Relaxed structures from a DFT study of the Al vacancy at the perfect basal screw dislocation in AlN (P63mc)

They can include metastable forms and reference structures, such as a clean host or a free molecule. Learned potentials proposed many of the starting structures, and made any amorphous part.

The defect in the perfect supercell (Al287N288, charge -3), relaxed in r2SCAN:
575
Lattice="16.144 -14.9349 0 16.144 14.9349 0 0 0 12.4276" pbc="T T T"
Al 14.355 -12.459 0
N 17.94 -12.549 0
N 14.333 -10.547 0
N 19.825 -10.525 0
Al 17.939 -10.267 0
Al 12.549 -9.973 0
N 12.537 -8.068 0
N 17.939 -8.148 0
N 23.335 -8.069 0
Al 8.953 -7.478 0
Al 14.34 -7.492 0
Al 19.713 -7.547 0
N 8.956 -5.58 0
N 14.338 -5.586 0
N 19.732 -5.612 0
N 25.125 -5.582 0
Al 7.156 -4.979 0
Al 12.547 -5 0
Al 17.937 -5.034 0
Al 23.329 -4.999 0
N 7.165 -3.085 0
N 12.551 -3.098 0
N 17.938 -3.119 0
N 23.324 -3.098 0
N 28.698 -3.09 0
Al 8.952 -2.495 0
Al 14.348 -2.524 0
Al 19.73 -2.529 0
Al 25.12 -2.505 0
Al 3.571 -2.419 0
N 3.807 -0.638 0
N 8.974 -0.598 0
N 14.351 -0.62 0
N 19.729 -0.624 0
N 25.104 -0.605 0
N 30.471 -0.595 0
Al 7.155 -0.014 0
Al 12.557 -0.024 0
Al 17.936 -0.036 0
Al 23.315 -0.024 0
Al 28.706 -0.007 0
N 7.187 1.895 0
N 12.563 1.877 0
N 17.936 1.865 0
N 23.309 1.877 0
N 28.683 1.897 0
Al 3.595 2.461 0
Al 8.971 2.473 0
Al 14.354 2.463 0
Al 19.729 2.46 0
Al 25.105 2.473 0
N 8.987 4.377 0
N 14.358 4.361 0
N 19.728 4.356 0
N 25.099 4.373 0
Al 7.184 4.96 0
Al 12.566 4.96 0
Al 17.937 4.954 0
Al 23.308 4.961 0
N 17.936 6.843 0
N 12.566 6.856 0
N 23.307 6.856 0
Al 8.981 7.452 0
Al 14.36 7.453 0
Al 19.724 7.455 0
N 14.356 9.338 0
N 19.728 9.337 0
Al 12.574 9.952 0
Al 17.938 9.976 0
N 17.938 11.842 0
Al 14.367 12.449 0
Al 17.049 -7.547 1.533
Al 20.629 -5.021 1.548
Al 4.471 -0.011 1.53
Al 15.259 9.957 1.55
N 15.239 11.829 1.548
Al 17.051 12.518 1.539
N 15.222 -13.031 1.558
Al 17.038 -12.474 1.556
N 11.641 -10.553 1.554
N 16.992 -10.524 1.627
Al 15.233 -9.971 1.563
Al 20.648 -9.97 1.555
N 9.849 -8.07 1.554
N 15.225 -8.063 1.555
N 20.647 -8.062 1.565
Al 11.646 -7.484 1.554
Al 22.431 -7.487 1.554
N 6.272 -5.589 1.553
N 11.646 -5.582 1.554
N 17.038 -5.613 1.552
N 22.434 -5.583 1.554
Al 9.851 -4.989 1.553
Al 15.248 -5.021 1.552
Al 26.024 -4.99 1.553
N 4.482 -3.107 1.564
N 9.859 -3.091 1.553
N 15.246 -3.111 1.554
N 20.631 -3.111 1.552
N 26.013 -3.092 1.554
Al 6.251 -2.475 1.551
Al 11.651 -2.508 1.553
Al 17.04 -2.53 1.551
Al 22.424 -2.518 1.553
Al 27.815 -2.494 1.553
N 6.32 -0.587 1.584
N 11.662 -0.607 1.554
N 17.04 -0.625 1.553
N 22.418 -0.615 1.554
N 27.788 -0.596 1.553
Al 9.862 -0.015 1.553
Al 15.247 -0.032 1.552
Al 20.625 -0.032 1.553
Al 26.006 -0.013 1.553
Al 31.421 -0.011 1.551
N 4.506 1.904 1.568
N 9.876 1.887 1.554
N 15.25 1.868 1.553
N 20.623 1.868 1.554
N 25.995 1.888 1.554
Al 6.281 2.475 1.557
Al 11.665 2.47 1.553
Al 17.042 2.459 1.553
Al 22.416 2.466 1.553
Al 27.797 2.478 1.553
N 6.309 4.383 1.563
N 11.673 4.37 1.554
N 17.043 4.355 1.554
N 22.413 4.364 1.554
Al 9.878 4.964 1.553
Al 15.253 4.957 1.553
Al 20.621 4.957 1.553
Al 25.997 4.965 1.553
N 15.252 6.849 1.554
N 20.621 6.849 1.553
N 9.88 6.864 1.554
Al 11.674 7.456 1.553
Al 17.045 7.455 1.551
Al 22.41 7.456 1.552
N 17.045 9.338 1.552
N 11.671 9.352 1.554
Al 20.615 9.956 1.551
N 0.792 -0.635 1.727
N 17.946 -13.03 3.122
Al 14.345 -12.461 3.103
N 14.322 -10.552 3.118
N 19.739 -10.545 3.11
Al 12.542 -9.972 3.11
Al 17.933 -9.97 3.116
N 12.539 -8.067 3.109
N 17.945 -8.062 3.119
N 23.337 -8.066 3.11
Al 8.954 -7.479 3.107
Al 14.342 -7.489 3.107
Al 19.736 -7.493 3.108
N 8.957 -5.581 3.107
N 14.339 -5.585 3.11
N 19.736 -5.586 3.109
N 25.125 -5.58 3.108
Al 7.159 -4.982 3.103
Al 12.547 -4.999 3.106
Al 17.935 -5.023 3.101
Al 23.328 -4.998 3.106
N 7.172 -3.089 3.107
N 12.551 -3.097 3.106
N 17.937 -3.113 3.106
N 23.324 -3.097 3.108
N 28.704 -3.088 3.107
Al 3.579 -2.484 3.097
Al 8.957 -2.497 3.106
Al 14.348 -2.52 3.105
Al 19.731 -2.527 3.104
Al 25.12 -2.505 3.107
N 3.601 -0.593 3.119
N 8.987 -0.599 3.115
N 14.352 -0.617 3.106
N 19.729 -0.623 3.106
N 25.105 -0.604 3.108
N 30.448 -0.584 3.122
Al 1.782 -0.01 3.074
Al 7.185 -0.003 3.115
Al 12.558 -0.023 3.106
Al 17.936 -0.035 3.106
Al 23.315 -0.023 3.107
Al 28.69 -0.004 3.11
N 7.196 1.899 3.116
N 12.564 1.878 3.107
N 17.936 1.866 3.107
N 23.309 1.878 3.107
N 28.678 1.899 3.11
Al 3.585 2.477 3.098
Al 8.978 2.479 3.109
Al 14.355 2.465 3.107
Al 19.728 2.461 3.106
Al 25.105 2.473 3.107
N 8.99 4.38 3.111
N 14.358 4.362 3.108
N 19.728 4.358 3.107
N 25.099 4.374 3.107
Al 7.191 4.965 3.11
Al 12.567 4.963 3.107
Al 17.936 4.956 3.106
Al 23.308 4.962 3.107
N 17.936 6.848 3.107
N 12.567 6.86 3.107
N 23.306 6.859 3.107
Al 8.983 7.454 3.107
Al 14.362 7.457 3.106
Al 19.726 7.453 3.106
N 14.359 9.348 3.109
N 19.73 9.338 3.109
Al 12.574 9.954 3.105
Al 17.938 9.958 3.101
N 17.947 11.829 3.111
Al 14.37 12.463 3.092
Al 31.405 -0.01 4.646
Al 17.054 12.466 4.645
N 15.242 -13.035 4.66
Al 17.046 -12.458 4.657
N 11.638 -10.554 4.664
N 17.035 -10.548 4.674
Al 15.243 -9.978 4.659
Al 20.634 -9.972 4.658
N 9.85 -8.069 4.661
N 15.239 -8.069 4.661
N 20.641 -8.066 4.664
Al 11.646 -7.483 4.661
Al 17.039 -7.491 4.66
Al 22.432 -7.486 4.66
N 6.271 -5.584 4.66
N 11.647 -5.582 4.661
N 17.035 -5.585 4.662
N 22.431 -5.582 4.661
Al 9.853 -4.99 4.66
Al 15.242 -5.006 4.66
Al 20.632 -5.005 4.66
Al 26.024 -4.989 4.66
N 4.485 -3.089 4.663
N 9.862 -3.092 4.66
N 15.244 -3.102 4.661
N 20.631 -3.102 4.661
N 26.015 -3.091 4.661
Al 6.269 -2.491 4.658
Al 11.654 -2.508 4.66
Al 17.04 -2.525 4.658
Al 22.425 -2.513 4.66
Al 27.815 -2.493 4.659
N 0.91 -0.581 4.691
N 6.291 -0.593 4.667
N 11.668 -0.608 4.662
N 17.041 -0.621 4.66
N 22.417 -0.613 4.66
N 27.786 -0.596 4.667
Al 4.484 -0.002 4.653
Al 9.873 -0.012 4.663
Al 15.248 -0.03 4.659
Al 20.625 -0.03 4.659
Al 26.004 -0.013 4.663
N 4.497 1.903 4.663
N 9.881 1.889 4.663
N 15.251 1.87 4.66
N 20.622 1.87 4.66
N 25.995 1.888 4.662
Al 6.282 2.481 4.66
Al 11.669 2.473 4.661
Al 17.042 2.461 4.66
Al 22.415 2.467 4.66
Al 27.795 2.479 4.662
N 6.293 4.386 4.663
N 11.675 4.372 4.662
N 17.043 4.358 4.661
N 22.413 4.365 4.66
Al 9.881 4.967 4.662
Al 15.253 4.96 4.66
Al 20.621 4.958 4.66
Al 25.995 4.965 4.661
N 9.882 6.867 4.661
N 15.252 6.854 4.661
N 20.621 6.852 4.661
Al 11.675 7.459 4.66
Al 17.044 7.458 4.659
Al 22.41 7.457 4.66
N 17.044 9.347 4.661
N 11.672 9.356 4.661
Al 15.259 9.962 4.656
Al 20.617 9.955 4.657
N 15.252 11.854 4.657
N 17.947 -13.025 6.214
Al 14.352 -12.461 6.214
N 14.336 -10.554 6.214
N 19.74 -10.546 6.214
Al 12.548 -9.973 6.214
Al 17.938 -9.974 6.214
N 12.543 -8.068 6.214
N 17.94 -8.065 6.214
N 23.335 -8.065 6.214
Al 8.954 -7.479 6.214
Al 14.343 -7.49 6.214
Al 19.735 -7.49 6.214
N 8.958 -5.581 6.214
N 14.34 -5.585 6.214
N 19.734 -5.584 6.214
N 25.124 -5.58 6.214
Al 7.161 -4.984 6.214
Al 12.547 -4.999 6.214
Al 17.937 -5.008 6.214
Al 23.328 -4.997 6.214
N 7.173 -3.089 6.214
N 12.553 -3.097 6.214
N 17.938 -3.104 6.214
N 23.323 -3.097 6.214
N 28.707 -3.085 6.214
Al 3.583 -2.485 6.214
Al 8.961 -2.499 6.214
Al 14.348 -2.516 6.214
Al 19.732 -2.52 6.214
Al 25.119 -2.504 6.214
N 3.604 -0.588 6.214
N 8.978 -0.599 6.214
N 14.354 -0.615 6.214
N 19.73 -0.618 6.214
N 25.101 -0.605 6.214
N 30.492 -0.587 6.214
Al 1.803 0.005 6.214
Al 7.177 -0.005 6.214
Al 12.562 -0.021 6.214
Al 17.936 -0.033 6.214
Al 23.313 -0.021 6.214
Al 28.706 -0.009 6.214
N 7.19 1.897 6.214
N 12.566 1.879 6.214
N 17.936 1.867 6.214
N 23.308 1.879 6.214
N 28.689 1.895 6.214
Al 3.592 2.482 6.214
Al 8.977 2.478 6.214
Al 14.357 2.466 6.214
Al 19.728 2.462 6.214
Al 25.102 2.475 6.214
N 8.985 4.38 6.214
N 14.36 4.364 6.214
N 19.728 4.359 6.214
N 25.096 4.374 6.214
Al 7.185 4.967 6.214
Al 12.569 4.965 6.214
Al 17.937 4.958 6.214
Al 23.306 4.963 6.214
N 12.57 6.863 6.214
N 17.937 6.852 6.214
N 23.306 6.86 6.214
Al 8.983 7.455 6.214
Al 14.363 7.462 6.214
Al 19.726 7.457 6.214
N 19.729 9.349 6.214
N 14.361 9.357 6.214
Al 12.572 9.955 6.214
Al 17.936 9.961 6.214
N 17.938 11.848 6.214
Al 14.367 12.454 6.214
N 0.91 -0.581 7.737
N 15.242 -13.035 7.767
Al 17.046 -12.458 7.771
N 11.638 -10.554 7.763
N 17.035 -10.548 7.754
Al 15.243 -9.978 7.768
Al 20.633 -9.972 7.769
N 9.85 -8.069 7.767
N 15.239 -8.069 7.766
N 20.641 -8.066 7.764
Al 11.646 -7.483 7.767
Al 17.039 -7.491 7.768
Al 22.432 -7.486 7.767
N 6.271 -5.584 7.767
N 11.647 -5.582 7.767
N 17.035 -5.585 7.765
N 22.431 -5.582 7.767
Al 9.853 -4.99 7.768
Al 15.242 -5.006 7.767
Al 20.632 -5.005 7.768
Al 26.024 -4.989 7.768
N 4.485 -3.089 7.764
N 9.862 -3.092 7.767
N 15.244 -3.102 7.767
N 20.631 -3.102 7.767
N 26.015 -3.091 7.767
Al 6.269 -2.491 7.77
Al 11.654 -2.508 7.767
Al 17.04 -2.525 7.769
Al 22.425 -2.513 7.768
Al 27.815 -2.493 7.769
N 6.291 -0.593 7.761
N 11.668 -0.608 7.765
N 17.041 -0.621 7.768
N 22.417 -0.613 7.768
N 27.786 -0.596 7.761
Al 4.484 -0.002 7.774
Al 9.873 -0.012 7.765
Al 15.248 -0.03 7.768
Al 20.625 -0.03 7.768
Al 26.004 -0.013 7.765
Al 31.405 -0.01 7.782
N 4.497 1.903 7.764
N 9.881 1.889 7.765
N 15.251 1.87 7.768
N 20.622 1.87 7.768
N 25.995 1.888 7.766
Al 6.282 2.481 7.768
Al 11.669 2.473 7.766
Al 17.042 2.461 7.768
Al 22.415 2.467 7.768
Al 27.795 2.479 7.766
N 6.293 4.386 7.765
N 11.675 4.373 7.766
N 17.043 4.358 7.767
N 22.413 4.365 7.767
Al 9.881 4.967 7.766
Al 15.253 4.96 7.767
Al 20.621 4.958 7.767
Al 25.995 4.965 7.766
N 9.882 6.867 7.766
N 15.252 6.854 7.767
N 20.621 6.852 7.766
Al 11.675 7.459 7.768
Al 17.044 7.458 7.768
Al 22.41 7.457 7.768
N 17.044 9.347 7.767
N 11.672 9.356 7.767
Al 15.259 9.962 7.771
Al 20.617 9.955 7.771
N 15.252 11.854 7.771
Al 17.054 12.466 7.782
N 17.946 -13.03 9.306
Al 14.345 -12.461 9.324
N 14.322 -10.552 9.309
N 19.739 -10.545 9.317
Al 12.542 -9.972 9.318
Al 17.933 -9.971 9.312
N 12.539 -8.067 9.319
N 17.945 -8.062 9.309
N 23.337 -8.066 9.318
Al 8.954 -7.479 9.321
Al 14.342 -7.489 9.321
Al 19.736 -7.493 9.32
N 8.957 -5.581 9.32
N 14.339 -5.585 9.318
N 19.736 -5.586 9.318
N 25.125 -5.58 9.32
Al 7.159 -4.982 9.324
Al 12.547 -4.999 9.321
Al 17.935 -5.023 9.327
Al 23.328 -4.998 9.321
N 7.172 -3.089 9.321
N 12.551 -3.097 9.321
N 17.937 -3.113 9.322
N 23.324 -3.097 9.32
N 28.704 -3.088 9.32
Al 3.579 -2.484 9.331
Al 8.957 -2.497 9.321
Al 14.348 -2.52 9.323
Al 19.731 -2.527 9.323
Al 25.12 -2.505 9.321
N 3.601 -0.593 9.308
N 8.987 -0.599 9.312
N 14.352 -0.617 9.322
N 19.729 -0.623 9.322
N 25.105 -0.604 9.32
N 30.448 -0.584 9.305
Al 7.185 -0.003 9.312
Al 12.558 -0.023 9.321
Al 17.936 -0.035 9.322
Al 23.315 -0.023 9.321
Al 28.69 -0.004 9.318
N 7.196 1.899 9.312
N 12.564 1.878 9.32
N 17.936 1.866 9.321
N 23.309 1.878 9.32
N 28.678 1.899 9.317
Al 3.585 2.477 9.329
Al 8.978 2.479 9.318
Al 14.355 2.465 9.321
Al 19.728 2.461 9.321
Al 25.105 2.473 9.321
N 8.99 4.38 9.317
N 14.358 4.362 9.32
N 19.728 4.358 9.321
N 25.099 4.374 9.32
Al 7.191 4.965 9.318
Al 12.567 4.963 9.321
Al 17.936 4.956 9.321
Al 23.308 4.962 9.321
N 17.936 6.848 9.32
N 12.567 6.859 9.321
N 23.306 6.859 9.32
Al 8.983 7.454 9.32
Al 14.362 7.457 9.321
Al 19.726 7.453 9.322
N 14.359 9.348 9.319
N 19.73 9.338 9.319
Al 12.574 9.954 9.322
Al 17.938 9.958 9.327
N 17.947 11.829 9.317
Al 14.37 12.463 9.336
Al 1.782 -0.01 9.354
N 0.792 -0.635 10.701
N 16.992 -10.524 10.8
N 6.321 -0.587 10.844
N 15.222 -13.031 10.87
Al 17.038 -12.474 10.872
N 11.641 -10.553 10.874
Al 15.233 -9.971 10.864
Al 20.648 -9.97 10.872
N 9.849 -8.07 10.874
N 15.225 -8.063 10.872
N 20.647 -8.062 10.863
Al 11.646 -7.484 10.874
Al 17.049 -7.547 10.894
Al 22.431 -7.487 10.874
N 6.272 -5.589 10.875
N 11.646 -5.582 10.874
N 17.038 -5.613 10.876
N 22.434 -5.583 10.874
Al 9.851 -4.989 10.875
Al 15.248 -5.021 10.875
Al 20.629 -5.021 10.88
Al 26.024 -4.99 10.874
N 4.482 -3.107 10.863
N 9.859 -3.091 10.875
N 15.246 -3.111 10.874
N 20.631 -3.111 10.876
N 26.013 -3.092 10.874
Al 6.251 -2.475 10.877
Al 11.651 -2.508 10.875
Al 17.04 -2.53 10.876
Al 22.424 -2.518 10.875
Al 27.815 -2.494 10.875
N 11.662 -0.607 10.874
N 17.04 -0.625 10.875
N 22.418 -0.615 10.874
N 27.788 -0.596 10.874
Al 4.471 -0.011 10.898
Al 9.862 -0.015 10.874
Al 15.247 -0.032 10.875
Al 20.625 -0.032 10.875
Al 26.006 -0.013 10.875
Al 31.421 -0.011 10.877
N 4.506 1.904 10.86
N 9.876 1.887 10.873
N 15.25 1.868 10.874
N 20.623 1.868 10.874
N 25.995 1.888 10.874
Al 6.281 2.475 10.87
Al 11.665 2.47 10.874
Al 17.042 2.459 10.874
Al 22.416 2.466 10.874
Al 27.797 2.478 10.875
N 6.309 4.383 10.865
N 11.673 4.37 10.873
N 17.043 4.355 10.874
N 22.413 4.364 10.874
Al 9.878 4.964 10.874
Al 15.253 4.957 10.874
Al 20.621 4.957 10.875
Al 25.997 4.965 10.874
N 15.252 6.849 10.874
N 20.621 6.849 10.874
N 9.88 6.864 10.874
Al 11.674 7.456 10.875
Al 17.045 7.455 10.876
Al 22.41 7.456 10.875
N 17.045 9.338 10.875
N 11.671 9.352 10.874
Al 15.259 9.957 10.878
Al 20.615 9.956 10.877
N 15.239 11.829 10.88
Al 17.051 12.518 10.888
